Computed values

crystal  symmetry  theory  min. optical phonon freq. at Γ (imag. as negative) [cm^-1]
Ti₂Mg  I4/mmm  HSE06 hybrid DFT  149.5